First-principles data

According to r²SCAN+U, RbV(HPO3)2 (space group Cmc21) has a net magnetic moment μ of 0.17 Bohr magnetons per atom.
At the r²SCAN+U level, RbKPuO4 (space group Cmcm) shows a net magnetic moment μ of 0.29 Bohr magnetons per atom.
According to r2SCAN, LiCu3MnS4 (space group P-43m) has a net magnetic moment μ of 0.33 Bohr magnetons per atom.
At the r2SCAN level, Y3FePt12 (space group P4/mmm) shows a net magnetic moment μ of 0.00 Bohr magnetons per atom.
According to r²SCAN+U, KTi8O16 (space group P-1) has a net magnetic moment μ of 0.04 Bohr magnetons per atom.
According to r2SCAN, Fe3Ni12Ru (space group P4/mmm) has a net magnetic moment μ of 1.27 Bohr magnetons per atom.
According to r2SCAN, BiSc6O12 (space group R-3) has a net magnetic moment μ of 0.05 Bohr magnetons per atom.
According to r2SCAN, LaSc2Mg (space group Immm) has a net magnetic moment μ of 0.00 Bohr magnetons per atom.
According to r²SCAN+U, Cs2CeNp3O12 (space group R-3m) has a net magnetic moment μ of 0.06 Bohr magnetons per atom.
According to r²SCAN+U+rVV10, TlIn2VCl6 (space group P21/c) has a net magnetic moment μ of 0.00 Bohr magnetons per atom.
According to r²SCAN+U, La2CoPtO6 (space group P21/c) has a net magnetic moment μ of 0.00 Bohr magnetons per atom.
According to r2SCAN, Co3SnTe5 (space group P2/m) has a net magnetic moment μ of 0.14 Bohr magnetons per atom.
According to r²SCAN+U, BiMn3O8 (space group P4332) has a net magnetic moment μ of 0.67 Bohr magnetons per atom.
At the r2SCAN level, Ag2ScF6 (space group Pnnm) shows a net magnetic moment μ of 0.11 Bohr magnetons per atom.
At the r2SCAN level, NaFeSe2 (space group C2/c) shows a net magnetic moment μ of 0.00 Bohr magnetons per atom.
According to r2SCAN, Tl2Cu3RuF12 (space group C2/m) has a net magnetic moment μ of 0.17 Bohr magnetons per atom.
At the r²SCAN+U level, RbKNpO4 (space group I4mm) shows a net magnetic moment μ of 0.00 Bohr magnetons per atom.
According to r²SCAN+rVV10, CsLi2Cu2Br6 (space group P-1) has a net magnetic moment μ of 0.09 Bohr magnetons per atom.
At the r2SCAN level, VPd5Pt6 (space group Immm) shows a net magnetic moment μ of 0.01 Bohr magnetons per atom.
At the r2SCAN level, Mg3NiPd2 (space group P4/mmm) shows a net magnetic moment μ of 0.04 Bohr magnetons per atom.
According to r²SCAN+rVV10, C4H6N14Ni (space group P-1) has a net magnetic moment μ of 0.08 Bohr magnetons per atom.
According to r2SCAN, Sc3Zr2Zn (space group P4/mmm) has a net magnetic moment μ of 0.00 Bohr magnetons per atom.
At the r²SCAN+U level, Pu(BF4)3 (space group P63/m) shows a net magnetic moment μ of 0.31 Bohr magnetons per atom.
At the r²SCAN+rVV10 level, CsMnUTe3 (space group Cmcm) shows a net magnetic moment μ of 0.33 Bohr magnetons per atom.